Calculated properties

At the r²SCAN level, HfTiIr2 (Imma) shows a mean nearest-neighbour (NN) distance of hafnium for a coordination number of 14 of 2.963 Å. At the r²SCAN level, Hf3TiIr4 (Imm2) shows a mean nearest-neighbour (NN) distance of hafnium for a coordination number of 14 of 2.994 Å. At the r²SCAN level, HfTi3Ir4 (Imm2) shows a mean nearest-neighbour (NN) distance of hafnium for a coordination number of 14 of 2.920 Å. According to r²SCAN, HfZrTi8Mn2 (P-1) has a mean nearest-neighbour (NN) distance of hafnium for a coordination number of 14 of 3.003 Å.